Q: What does r2SCAN give for MgGe4O9 (C2)?
A: The average of the 7 shortest interatomic distances from the Mg site is 2.337 Å.